Computed values

When ordered Cd0.2Hg0.2Zn0.6Se (R3m) is calculated with r²SCAN-L, the computed direct gap Eg,dir is 0.525 eV.